DFT results

Within a collision-limit estimate on ωB97M(2)//PBE0-D3(BJ), the gas-phase reaction [Ga(NEtMe)3]2 → 2 Ga(NEtMe)3 (remark: not checked against measurements) is found to have a log10 of the upper-bound first-order rate constant (s⁻¹) in the high-pressure limit at 200 °C of 3.4, a log10 of the upper-bound first-order rate constant (s⁻¹) in the high-pressure limit at 300 °C of 6.6 and a log10 of the upper-bound first-order rate constant (s⁻¹) in the high-pressure limit at 400 °C of 8.8. Within r2SCAN+rVV10//rev-vdW-DF2, the decomposition of adsorbed CH$_{2}$C to adsorbed CHC and adsorbed H on silicon-terminated HfSi(210) (indexed with b < c < a) (remark: not checked against measurements) is found to have a ΔE$_{rxn}$ (species adsorbed separately) of 0.55 eV. the gas-phase reaction Ta((CH3)3CN)(N(CH3)2)3 → Ta(CH3C(CH3)N)(N(CH3)2)3 + CH3 was studied in rev-vdW-DF2//PBE0-D3(BJ) (remark: not checked against measurements), where its reaction enthalpy Δ$_{r}$H at T = 298 K equals 285.5 kJ/mol. the reaction MoCpN* → Mo(Cp)* + N* on Mo(110) was studied in RPBE//rev-vdW-DF2, where its activation energy (E$_{a}$) relative to the adsorbed reactant state equals 0.93 eV. an isolated pair of neutral Sn and Bi atoms (lowest electronic state found, positive if the Bi end is positive) was studied in scalar-relativistic r2SCAN, where its dipole moment at R = 0.4 Å equals -1.39 D, its dipole moment at R = 0.45 Å equals 1.13 D, its dipole moment at R = 0.5 Å equals 3.28 D, its dipole moment at R = 0.6 Å equals 0.91 D, its dipole moment at R = 0.7 Å equals 0.26 D and its dipole moment at R = 0.8 Å equals 1.27 D. gaseous SiF(OH) (name: fluoro(hydroxo)silicon) was studied in ωB97M-V//ωB97X-D3(BJ) (remark: more diffuse functions might bind the anion more; the ion is at best metastable), where its Si-centred 3p character of the orbital holding the additional electron in the structurally relaxed anion equals 83 %, its O-centred 2p character of the orbital holding the additional electron in the structurally relaxed anion equals 6 %, its fraction of the relaxed anion's excess-electron orbital outside the occupied free-atom shells equals 8 % and its excess-electron orbital RMS radius (optimised anion) equals 2.4 Å. Within PBE0-D3(BJ), the gas-phase reaction Al(CH3CH(CH2)CH3)2(hfac) → Al(CF2C(O)CHC(CF3)O)(CH3CH(CH2)CH3) + CH3CH(CH2F)CH3 (hfac: hexafluoroacetylacetonate) (remark: not checked against measurements) is found to have a reaction enthalpy Δ$_{r}$H at T = 298 K of 108.9 kJ/mol and a Δ$_{r}$S(298 K, 1 bar) of 199 J/(mol K). Within PBE0-D3(BJ)/SMD//B3LYP-D4 with no outer waters and a literature proton hydration energy, the reaction [Ge(OH)(H$_{2}$O)$_{3}$]⁺ ⇌ [Ge(OH)$_{2}$(H$_{2}$O)] + H$_{2}$O + H⁺ in aqueous solution (remark: the same calculation in ωB97M-V/SMD missed its lab check; the method's mean absolute error on like measurements is 4.1 log units) is found to have a dissociation constant (pKa, 25 °C) of -2.8. Within scalar-relativistic r2SCAN, an isolated pair of neutral Ga and Mo atoms (lowest electronic state found, positive if the Mo end is positive) is found to have a dipole moment at R = 0.7 Å of 4.09 D, a dipole moment at R = 0.8 Å of 4.42 D, a dipole moment at R = 0.9 Å of 5.18 D, a dipole moment at R = 1 Å of 4.90 D, a dipole moment at R = 1.1 Å of 4.51 D and a dipole moment at R = 1.2 Å of 4.11 D. Within r2SCAN-D4//ωB97X-D3(BJ), the gas-phase dissociative ionization e⁻ + N2O → NO + N⁺ + 2 e⁻ (parent molecule: nitrous oxide) is found to have a thermodynamic threshold energy at 0 K of 19.93 eV. Within PBEsol, Ta substituting for Si at the (011) twin boundary in C54 TiSi2 (one solute atom per 1.13 nm², with a the shortest axis and c the longest) (remark: not checked against measurements) is found to have an impurity segregation energy at the most favourable site with respect to a substitutional lattice site in bulk TiSi$_{2}$ (negative = exothermic) of -0.12 eV. an isolated neutral H–P atom pair (lowest electronic state found, interaction energy divided by the bare nuclear Coulomb repulsion) was studied in scalar-relativistic r2SCAN (remark: not checked against measurements), where its Coulomb screening factor for atoms 0.25 Å apart equals 0.292, its Coulomb screening factor for atoms 0.3 Å apart equals 0.248, its Coulomb screening factor for atoms 0.35 Å apart equals 0.214, its Coulomb screening factor for atoms 0.4 Å apart equals 0.186, its Coulomb screening factor for atoms 0.45 Å apart equals 0.161 and its Coulomb screening factor for atoms 0.5 Å apart equals 0.138. gaseous ZrCl(OEt)⁺ (doublet, cation of: chloro(ethoxo)zirconium) was studied in ωB97X-D3(BJ), where its r(Zr-Cl) equals 2.275 Å, its r(Zr-O) equals 1.821 Å and its θ(Cl–Zr–O) equals 110 deg. (2,4-dimethylpentadienyl)(ethylcyclopentadienyl)ruthenium adsorbed on a full inhibitor layer of acetylacetone (enol) (bound by Hacac → C5H7O2* + ½ H2; 3.4 per nm²) on bare TiN(100) (1.78 nm² cell) was studied in r2SCAN+rVV10 (remark: not checked against measurements; its electronic state is in doubt), where its molecular adsorption energy (negative if bound) equals -0.61 eV. an Mo atom dissolved interstitially in amorphous Ru$_{37}$Ta$_{37}$N$_{26}$ (inserted into the largest voids, then relaxed, average over sites) was studied in r²SCAN (remark: not checked against measurements; a learned potential made the glass), where its E$_{sol}$ (ref. bulk Mo) equals 1.31 eV. gaseous [Ti(OEt)4]2 was studied in PBE0-D3(BJ), where its d$_{min}$(Ti-O), central atom to ligand equals 1.801 Å, its r$_{max}$(Ti–O), central atom to ligand equals 2.121 Å, its IAO charge on the central Ti equals 1.52 e, its QTAIM charge on the central Ti equals 2.35 e and its central atom–central atom distance equals 3.281 Å. Within PBEsol on r2SCAN+rVV10 geometries, perovskite BaTiO3 ((001) film at -1% biaxial strain, space group Cm, pseudocubic axes a ≤ b) (remark: not checked against measurements; functionals give different space groups) is found to have a mean Ba Born charge Z* parallel to a of 2.77 e, an average Born effective charge of Ba along the b axis of 2.77 e, an average c-axis Born charge of barium of 2.85 e, a mean Ti Born charge Z* parallel to a of 6.63 e, an average Born effective charge of Ti along the b axis of 6.64 e and an average c-axis Born charge of titanium of 5.62 e. The initial uptake of RuO4 after the inhibitor pyridine (100 Pa; a full layer wherever it stays) on bare Cu(111) versus methylated amorphous SiO$_{2}$ (a model of SiOCH), with 2.8 Si-CH$_{3}$ and 1.4 OH per nm² (precursor pressure at the surface 10 Pa) was studied in transition-state theory on optB88-vdW//r2SCAN+rVV10 (no better than guessing on published processes) (remark: r2SCAN+rVV10 missed its lab check on sticking probabilities; first steps on ideal surfaces, not a film's selectivity; one patch of a glass that a learned potential made; the slab may have a lower form; this approach missed its lab check on selectivity; uptake on Cu(111) is rough; uptake on SiOCH may be too low), where its log10 of the ratio of the uptake rate on Cu(111) to that on SiOCH at 150 °C equals 12.0, its log10 of the ratio of the uptake rate on Cu(111) to that on SiOCH at 250 °C equals 10.5 and its log10 of the ratio of the uptake rate on Cu(111) to that on SiOCH at 350 °C equals 9.5. Within PBEsol, interstitial manganese (Mn$_\text{i}$) diffusion in β-Si$_{3}$N$_{4}$ (path: the lowest for long-range travel along one line, charge 0) (remark: the supercell may bias an open shell's anisotropy; not checked against measurements) is found to have a lowest principal value of the migration dipole tensor, P$_{saddle}$ − ⟨P$_{ground}$⟩ with the ground state averaged over its orientations (positive when it dilates the lattice) of -1.7 eV, a middle principal value of the elastic dipole difference between the transition state and the orientational average of the ground state, positive for expansion of 1.0 eV and a max. principal value of the migration dipole tensor, transition state minus orientational average of the ground state (> 0 for expansion) of 4.0 eV. A substitutional osmium impurity (Os$_\text{Ge}$) in Ge (total magnetization (μB): 0 for q = 0, 1 for q = -1) was studied in HSE06 (remark: from an extrapolated curve; such barriers missed their lab check, and real ones can be far lower), where its classical barrier to electron trapping by the defect in charge state 0, from configuration-coordinate curves equals 0.02 eV, its electron capture barrier from Marcus theory (initial charge state 0) equals 0.02 eV, its classical thermal barrier for hole capture from the 1D configuration-coordinate model, starting charge state -1 equals 2.05 eV and its Marcus-theory energy barrier to hole capture, initial charge -1 equals 1.08 eV. Al(CH$_{3}$)$_{3}$* → Al(CH$_{3}$)$_{2}$* + CH$_{3}$* on Al-terminated θ-CuAl$_{2}$(001) with 8.2 preadsorbed Cl atoms per nm² (periodic surface cell of 1.46 square nanometres) was studied in RPBE//rev-vdW-DF2 (remark: the surface itself rearranges; the layer rearranges into a higher form than its reference, and a lower one may exist; the reactant is unbound in this method, so this means little), where its activation energy (E$_{a}$) relative to the adsorbed reactant state equals 0.88 eV. Within r2SCAN-D4//ωB97X-D3(BJ), the gas-phase dissociation Mo(MeCp)(CO)2 → Mo(CO)2 + MeCp (remark: not checked against measurements; a ground state's spin is unsure) is found to have an energy required to break the bond at T = 0 K of 4.16 eV. Within PBE0-D3(BJ)/SMD//B3LYP-D4, the cleavage of the Ge–O bond by aqueous H$_{2}$PO$_{4}$⁻ in the Ge(OH)$_{3}$-OGe(OH)$_{3}$ cluster model of GeO$_{2}$ (microsolvated by 3 extra waters, 1 mol/L etchant, associative route) (remark: this method missed its lab check) is found to have a Gibbs free energy of association of the separated reactants into the reactant complex at 25 °C of -22.8 kJ/mol, a ΔG‡(TS1) vs. separated reactants (Ge–O formation, 25 °C) of 5.0 kJ/mol, a free energy of intermediate 1 (adduct) at 25 °C with respect to the separated reactants of -8.8 kJ/mol, a relative free energy of the second transition structure (H transfer) at 25 °C, with the sum of the isolated reactants set to zero of 20.4 kJ/mol, a second-intermediate free energy referenced to the free reactants (adduct, 25 °C) of 17.2 kJ/mol and a product-complex free energy at 25 °C, referenced to the free reactants of -11.2 kJ/mol. ZrO$_{2}$:Ba (Pca2₁, 3.12% cation-site substitution, 1.56% of O sites vacant for charge balance) (uniform cation-plane-crossing switching path through Pbcm (oxygen crosses), (001) film, ε$_{biax}$ = +2%, one quasirandom Zr$_{31}$BaO$_{63}$ cell) was studied in PBEsol (remark: not checked against measurements), where its polarisation switching barrier equals 137.4 meV per formula unit, its ΔE(reversed − initial), same dopant site occupancy equals -0.1 meV per formula unit and its switched charge density along c divided by two (P$_{s}$) equals 67.1 μC cm⁻².